Simulation summary

triclinic Ba$_2$PaOsO$_8$ in P$\bar{1}$, no. 2 was studied in r2SCAN shifted to the HSE06 gap, where its direct absorption at 589 nm equals 11 per μm.
Within r2SCAN+U shifted to the HSE06 gap, trigonal K$_2$Fe(AsO$_4$)$_2$ in P$\bar{3}$, no. 147 is found to have a direct absorption at 589 nm of 14 per μm.
Within r2SCAN+rVV10 shifted to the HSE06 gap, C30H30N6O4 in P-1 is found to have a direct absorption at 589 nm of 13 per μm.
K2 Mo1 O6 U1 in I4/mmm was studied in r2SCAN+U shifted to the HSE06 gap, where its direct absorption at 589 nm equals 18 per μm.
monoclinic Na$_4$CoPd$_3$O$_8$ in C2/m, no. 12 was studied in r2SCAN+U shifted to the HSE06 gap, where its direct absorption at 589 nm equals 9.8 per μm.
Within r2SCAN+rVV10 shifted to the HSE06 gap, rhombohedral Fr$_2$Rb$_2$CdSb$_2$ in R$\bar{3}$m, no. 166 is found to have a direct absorption at 589 nm of 6.3 per μm and an efficiency of an ideal solar cell 0.5 μm thick by direct absorption of 14.6 %.
orthorhombic K$_2$NiVS$_4$ in Fddd, no. 70 was studied in r2SCAN+rVV10 shifted to the HSE06 gap, where its direct absorption at 589 nm equals 19 per μm.
Within r2SCAN shifted to the HSE06 gap, orthorhombic RbPtO$_2$ in Cmcm, no. 63 is found to have a direct absorption at 589 nm of 35 per μm.
Cr2Se2ICl in Pmm2 was studied in r2SCAN+rVV10 shifted to the HSE06 gap, where its direct absorption at 589 nm equals 9.6 per μm and its efficiency of an ideal solar cell 0.5 μm thick by direct absorption equals 28.1 %.
Within r2SCAN shifted to the HSE06 gap, monoclinic Sr$_5$AgO$_6$ in C2/m, no. 12 is found to have a direct absorption at 589 nm of 15 per μm.
Sr2N2Cl in C2/c was studied in r2SCAN shifted to the HSE06 gap, where its direct absorption at 589 nm equals 29 per μm.
Within r2SCAN+rVV10 shifted to the HSE06 gap, SrPb2Se3 in Immm is found to have a direct absorption at 589 nm of 4.4 per μm.